{"compound": "wurtzite GaN", "space_group": "P63mc", "system": "Ni on Ga's site, charge 0, spin 3/2, about C3v symmetry, nucleus: N with 1 Ni at 1.95 Å and 3 Ga at 1.95 Å, 1.95 Å from the atom with the most spin, mean of 4 alike", "method": "hybrid DFT (HSE06)", "a_iso(¹⁴N) [MHz]": 10.4, "nitrogen-14 anisotropic hyperfine parameter (A∥ − a)/2 [MHz]": 2.65, "¹⁴N quadrupole coupling constant e²qQ/h [MHz]": 0.14, "quadrupole asymmetry parameter": 0.09, "Voronoi spin population of the atom [electrons]": 0.212, "s-orbital spin population in the atom's PAW sphere [electrons]": 0.013}
{"compound": "cubic BAs", "space_group": "F-43m", "system": "Zr on B's site, with the pure elements as reservoirs", "method": "hybrid DFT (HSE06)", "remark": "a hybrid suits this metal reservoir poorly; not checked against measurements", "defect formation enthalpy with the Fermi energy at midgap [eV]": 3.72, "equilibrium charge state for a mid-gap Fermi level [e]": 1, "defect formation energy ΔHD,q (q = +1, EF = EV) [eV]": 2.80, "defect formation energy ΔHD,q (q = 0, EF = EV) [eV]": 4.09}